crystal & space group & case & functional & result \\
\hline
BaGa₂Se₄ & Cccm, #66 & p-type transport & HSE06 + SOC & thermoelectric power (TEP) at 900 K with doping of 1e+18 per cubic centimetre 701 μV/K; thermoelectric power (TEP) at 900 K with doping of 1e+19 per cubic centimetre 503 μV/K; thermoelectric power (TEP) at 900 K with doping of 1e+20 per cubic centimetre 309 μV/K; thermoelectric power (TEP) at 900 K with doping of 1e+21 per cubic centimetre 128 μV/K \\
Sr₃SiO & Pnma, #62 & conduction electrons & HSE06 + SOC & thermoelectric power (TEP) at 900 K with doping of 1e+18 per cubic centimetre -334 μV/K; thermoelectric power (TEP) at 900 K with doping of 1e+19 per cubic centimetre -347 μV/K; thermoelectric power (TEP) at 900 K with doping of 1e+20 per cubic centimetre -174 μV/K \\